At the hybrid DFT (HSE06) level, the magnesium-magnesium pair (Mg_Ga–Mg_Ga) in β-Ga2O3 (space group C2/m) (charge 0, spin 1, on the Ga site with 4 O at a mean 1.84 Å and the Ga site with 6 O at a mean 2.00 Å, about C1 symmetry, nucleus: Ga with 4 O at 1.81 to 1.90 Å, 4.82 Å from the atom with the most spin) (remark: the isotropic part lacks core polarization) shows a principal ⁶⁹Ga hyperfine value (smallest in size) of -31.9 MHz, a principal ⁶⁹Ga hyperfine value (middle in size) of -32.8 MHz and a principal ⁶⁹Ga hyperfine value (largest in size) of -33.6 MHz.
According to HSE06 on r²SCAN geometries, an O atom (bonded to 1 In and 2 Ga; 3.45 Å from the defect) at interstitial H (charge +1; as a hydroxyl; nearest metals Ga at 2.4 Å, Ga at 2.6 Å, Ga at 2.9 Å, Ga at 2.9 Å and In at 3.1 Å) in amorphous In-Ga oxide (In:Ga = 1:5) (remark: such values missed their lab check; a learned potential made the glass; includes a lasting rearrangement of the glass) has a quadrupole coupling C_Q of ¹⁷O of 5.89 MHz.
At the DFT (r2SCAN) level, Co on Si's site at the 90° Shockley partial in Si (space group Fd-3m) (Burgers vector 1/6⟨112⟩, line along ⟨110⟩, glide plane (111), core structure: glide set, with the double-period reconstruction, one defect per 15.4 Å of line) (remark: this method missed its lab check) shows a binding energy to the dislocation (positive if they attract, Fermi level 0.07 eV above the valence band) of 0.53 eV and a binding energy to the dislocation (positive if they attract, Fermi level 0.59 eV above the valence band) of 0.88 eV.
At the ωB97X-D3(BJ) level, the transition state for the gas-phase protolysis reaction SiH2FN(CH3)2 + HF → SiHF2N(CH3)2 + H2 (on the singlet surface) shows a Si-H distance (breaking bond) of 1.69 Å, a Si-H Mayer bond order (breaking bond) of 0.49, a H-F distance (breaking bond) of 1.20 Å, a H-F Mayer bond order (breaking bond) of 0.36, a Si-F distance (forming bond) of 1.98 Å and a Si-F Mayer bond order (forming bond) of 0.49.
At the DD-PBE0 on HSE06 geometries level, Ta on Ti's site in rutile TiO2 (space group P42/mnm) (charge 0, spin 1/2, about C2v symmetry, nucleus: Ti with 6 O at 1.93 to 2.00 Å, 3.56 Å from the atom with the most spin, mean of 2 alike) (remark: the defect's images may have set the spin's place) shows a net spin on the atom (in its Voronoi cell) of 0.021 electrons.
At the DFT-PBEsol level, diffusion of carbon atoms along the Σ9 coincidence-site-lattice symmetric tilt boundary (221)[1-10] in fcc copper (remark: the same calculation in r2SCAN missed its lab check) shows a segregation energy from its most stable site in bulk Cu (negative if bound) of -0.75 eV.
According to r²SCAN on HSE06 geometries, the aluminum-vacancy pair (Al_Mg–V_Mg) in MgO (magnesium oxide) (charge +1, spin 1, about C2v symmetry, nucleus: O with 5 Mg at 2.14 to 2.23 Å, with the most spin, mean of 2 alike) (remark: in a test radical the isotropic part was over 25% off the all-electron value) has an isotropic ¹⁷O hyperfine coupling a of -39.6 MHz and an axial ¹⁷O hyperfine coupling b (A∥ = a + 2b) of -47.5 MHz.
At the rev-vdW-DF2 level, the band of the torsion of OH bonded to Si (mixed with the bend of OH bonded to Hf; the lower in wavenumber of 2 such; one mode per cell) at the reacting site after the step Hf-O-H* + InMe3 → Hf-O-InMe2* + CH4 (earlier: HfCl4 binds at O-H and loses Cl as HCl, then H2O replaces the grafted group's Cl with OH, releasing HCl (three times)) on hydroxylated α-cristobalite SiO2(101) (single silanols, 4.9 OH/nm²) (1.6 nm² supercell) (remark: such values missed their lab check in r2SCAN+rVV10; the product may have lower forms) shows a harmonic wavenumber of 776 cm-1.
At the r²SCAN+rVV10 level, initially bare hexagonal La2O3(0001), after replacing 3.3 O per nm² by 2 Br each (1.20 nm² cell) (remark: a rebuilt layer, which a real surface needn't reach) shows a mean Bader charge (added Br bonded to 3 La) of -0.70 e and a mean Br-La bond length (added Br bonded to 3 La) of 3.074 Å.
At the harmonic transition-state theory on RPBE//rev-vdW-DF2 level, the reaction Sc(Me-amd)Cp2* → ScCp2* + Me-amd* on Al/Sc-terminated Al3Sc(111) precovered with 2.0 Me-amd per nm² (2.03 nm² cell, Me-amd: N,N'-dimethylacetamidinate) (remark: may be too fast, as any rise to the separated fragments isn't counted; the reactant is unbound in this method, so this means little) shows a log10 of the forward rate constant in s⁻¹ (200 °C) of -33.6, a log10 of the forward rate constant in s⁻¹ (300 °C) of -26.1 and a log10 of the forward rate constant in s⁻¹ (400 °C) of -20.9.
At the LAK on r²SCAN geometries level, an In atom (bonded to 5 O; to 6 O without the defect; 2.84 Å from the defect) at an O vacancy holding one H (charge +1; as H on metal; the missing O was bonded to 1 In and 2 Ga; nearest metals Ga at 1.6 Å, Ga at 2.8 Å, In at 2.8 Å, In at 2.9 Å and Zn at 3.2 Å) in amorphous mixed oxide of indium, gallium and zinc in the atomic proportions 1:2:1 (remark: such values missed their lab check, which had only other elements; a learned potential made the glass) shows a quadrupole coupling C_Q of ¹¹⁵In of 317 MHz.
According to r²SCAN+rVV10 on rev-vdW-DF2 geometries, an ordered monolayer of the alcohol C8H18O (R-OH → RO* + H*, R = octyl, H* on a surface anion) on bare (10-10)-oriented GaN surface (Γ = 2.43 molecules nm⁻², 2/cell) (remark: not checked against measurements) has a reaction energy per molecule (from the uncoated surface and the gas, negative if favourable) of -3.14 eV.
At the RPBE on rescaled r²SCAN geometries level, one additional Ar atom incorporated in an amorphous Ti35Si22N43 matrix (in one cell, at the most stable site, with nearby atoms N 2.68, N 2.69, Ti 2.69, N 2.74, Ti 2.97, N 3.01, Ti 3.01, Ti 3.03, N 3.04, N 3.05, Ti 3.05, Ti 3.44 Å away, without zero-point energy) (remark: not checked against measurements; a most stable site has a host atom moved to another place, and a lower one may have been missed; a learned potential made the glass) shows a solution energy at the most stable site (per atom, from Ar gas) of 3.21 eV.
At the PBEsol ΔSCF on r²SCAN geometries level, beryllium incorporated on the boron sublattice in zinc-blende BN (charge -1, atom: N with 3 B at 1.52 Å and 1 Be at 1.65 Å, 1.6 Å from the defect) (remark: such values missed their lab check) shows a core-level N 1s binding-energy shift (relative to the perfect crystal) of -1.63 eV.
At the hybrid DFT (HSE06) level, a Si dangling bond (backed by two O and one Si) with added O near the interface of SiO2 on Si(001) (model 2) (in the amorphous SiO2, 0.9 Å away from interface 1) (remark: one site in one model; the passivant also bonds to other atoms) shows a net spin moment (charge state +1) of 0.00 μB, a length of the O atom's shortest bond, to Si (charge state +1) of 1.686 Å and an intrinsic atomic orbital (IAO) charge of the O atom (charge state +1) of -0.86 e.
At the B3LYP-D4/C-PCM level, the second transition state in the aqueous cleavage of the Nb-O bond of NbO(OH)2-ONbO(OH)2 (a cluster model of Nb2O5) by HF2⁻ (3 further explicit waters, etchant at 1 mol/L, a path on which the metal first binds the new group; at this point: Nb-F forms) shows a magnitude of the imaginary frequency of 77 cm-1.
At the RPBE//rev-vdW-DF2 level, the loss of one H atom from adsorbed BH2 to the Pt(111) surface, leaving BH* and H* (remark: no saddle was found on the path) shows an energy of the proposed path's top above the adsorbed reactant of 0.00 eV.
At the PBE0-D3(BJ)//ωB97X-D3(BJ) level, the gas-phase dissociative ionization e⁻ + Hf(NMe2)2(NEtMe) → Hf(NMe2)(NEtMe) + NMe2⁺ (rearranged) + 2 e⁻ (remark: not checked against measurements) shows a thermochemical threshold energy at 0 K of 9.75 eV.
At the HSE06-D3(BJ) on r²SCAN+rVV10 geometries level, one Ar atom interacting with a free-standing 1H-WSe2 monolayer containing one V_Se on its top face (activated complex for permeation) (remark: bonds of the sheet break open; new bonds form within the sheet) shows a calculated gap between the filled and empty levels at Γ (in a periodic sheet of 80 atoms) of 0.71 eV.
According to transition-state theory on r²SCAN+rVV10, the reaction Sn-O + NH3 → Sn-NH2 + H-O of one molecule with one Sn-O bond in SnO2 with an amorphous structure (breaking one 2.05 Å bond, chosen for its low saddle-point energy, between an attacked Sn with 5 O ligands and a leaving O linking 3 Sn at 106° and 126° to the bond) (remark: not checked against measurements; a learned potential made the glass; other bonds change too; may be several orders of magnitude too high; the search is unsure in glasses with a metal; includes the molecule's move from another atom, where it may react more easily; the attacked bond doesn't fully break; no tunnelling or back reaction) has a log10 of the rate constant in s⁻¹ (once the molecule is beside the bond, 25 °C) of 7.1.
According to LAK ΔSCF on r²SCAN geometries, an added Al atom (bonded to 1 O at 1.93 Å and 8 Mo at 2.71 to 3.14 Å; in the electrode's outer plane) at Al on Mo's site (in the electrode's outer plane) in a stack of monoclinic HfO2(010) between Mo(110) electrodes (remark: atoms' shifts narrowly missed their lab check; one small model of the interface; the oxide's binding energies are probably too high) has a core-level Al 2p binding energy (from the Fermi level, calibrated to one measured line) of 72.88 eV.
According to r²SCAN+rVV10//rev-vdW-DF2, dissociation of adsorbed Mo(CO)6 into adsorbed Mo(CO)5 and CO on the Si-terminated (112) surface of tetragonal MoSi2 carrying 4.8 H atoms per nm² (1.65 nm² surface supercell) (remark: the same calculation in rev-vdW-DF2 missed its lab check on clean surfaces' barriers; any barrier to entering the layer is left out) has an energy of the transition state relative to the gas-phase reactant of 0.23 eV.
According to HSE06 ΔSCF on r²SCAN geometries, Na on Cu's site next to a vacancy of Cu in Cu2O (space group Pn-3m) (charge -1, atom: O with 3 Cu at 1.82 to 1.83 Å and 1 Na at 2.26 Å, 1.7 Å from the defect) (remark: such values missed their lab check) has a core-level O 1s binding-energy shift (relative to the perfect crystal) of -1.51 eV.
According to rev-vdW-DF2, CH3CHCH* → CH3CCH* + H* on θ-CuAl2(101) (Al/Cu-terminated) (remark: this method missed its lab check) has an activation barrier from the adsorbed reactant of 1.20 eV.